Interstitial Na in 3C-SiC (F-43m) (charge +1, no free-carrier scattering) was studied in r²SCAN + T-matrix and Boltzmann transport (remark: this method missed its lab check on dopants that give free carriers; the defect's scattering is probably a little low; may not be converged in the phonon mesh), where its threshold defect concentration (lowering the lattice thermal conductivity at 300 K by 10%) equals 7.3e+18 cm⁻³ and its threshold defect concentration (lowering the lattice thermal conductivity at 300 K by 50%) equals 1.4e+20 cm⁻³.